DFT results

- tetragonal NaNpS2 (space group I41/amd): r2SCAN meta-GGA ΔEf -1.9 eV/atom
- La5Ga3 (space group I4/mcm): r2SCAN meta-GGA ΔEf -0.5 eV/atom
- rhombohedral PaTaMn2H6 (space group R-3m): r2SCAN meta-GGA ΔEf -0.2 eV/atom
- orthorhombic Fe3GeC (space group Cmcm): r2SCAN meta-GGA ΔEf 0.1 eV/atom
- triclinic SeF (space group P1): r2SCAN+rVV10 ΔEf -1.1 eV/atom
- cubic ZrFe4Pd (space group F-43m): r2SCAN meta-GGA ΔEf -0.2 eV/atom
- CrRu6Ga5 (space group Immm): r2SCAN meta-GGA ΔEf -0.3 eV/atom
- orthorhombic MnGa3 (space group Pnma): r2SCAN meta-GGA ΔEf -0.1 eV/atom
- monoclinic KCeCl5 (space group C2/c): r2SCAN+rVV10 ΔEf -2.3 eV/atom
- orthorhombic Na2PuF6 (space group Immm): r2SCAN meta-GGA ΔEf -3.5 eV/atom
- orthorhombic CeCoOs (space group Imma): r2SCAN meta-GGA ΔEf -0.2 eV/atom
- monoclinic Sr2Ge3O8 (space group C2/m): r2SCAN meta-GGA ΔEf -2.3 eV/atom
- orthorhombic RbAu3Ga2 (space group Pnma): r2SCAN meta-GGA ΔEf -0.4 eV/atom
- Hf2ZrZn9 (space group R-3m): r2SCAN meta-GGA ΔEf -0.3 eV/atom
- K2Na2IrO4 (space group P21/c): r2SCAN meta-GGA ΔEf -1.4 eV/atom
- rhombohedral Y8SnSb3Te4 (space group R-3m): r2SCAN+rVV10 ΔEf -1.5 eV/atom
- orthorhombic dirubidium chromium tetrachloride (Rb2CrCl4) (space group Cmce): r2SCAN+U+rVV10 ΔEf -1.9 eV/atom
- tetragonal Ti4PdAl5 (space group P4/mmm): r2SCAN meta-GGA ΔEf -0.5 eV/atom
- monoclinic Pt3CuGa (space group C2/c): r2SCAN meta-GGA ΔEf -0.4 eV/atom
- orthorhombic La2Ag2Sn (space group Immm): r2SCAN meta-GGA ΔEf -0.5 eV/atom
- monoclinic La3AuSn3 (space group C2/m): r2SCAN meta-GGA ΔEf -0.9 eV/atom
- tetragonal VMo2Al (space group P42/mmc): r2SCAN meta-GGA ΔEf -0.2 eV/atom
- triclinic Cu3Fe4(PO4)6 (space group P-1): r2SCAN+U ΔEf -2.0 eV/atom
- orthorhombic Cu7Ag (space group Cmmm): r2SCAN meta-GGA ΔEf 0.1 eV/atom
- hexagonal Mg2IrGa (space group P63/mmc): r2SCAN meta-GGA ΔEf -0.5 eV/atom
- Rb2PdBr3F (space group Amm2): r2SCAN+rVV10 ΔEf -1.6 eV/atom
- monoclinic Rb3Tm2ScTe6 (space group C2/m): r2SCAN+rVV10 ΔEf -1.6 eV/atom
- orthorhombic Y2FeSi2 (space group Immm): r2SCAN meta-GGA ΔEf -0.7 eV/atom
- tetragonal MgIrAl5 (space group P4/mmm): r2SCAN meta-GGA ΔEf -0.4 eV/atom
- triclinic Fr2(O2)F6 (space group P1): r2SCAN meta-GGA ΔEf -1.2 eV/atom
- monoclinic RbAmPS4 (space group P21/m): r2SCAN+rVV10 ΔEf -1.3 eV/atom
- BaAg(SO4)2 (space group P-1): r2SCAN meta-GGA ΔEf -1.7 eV/atom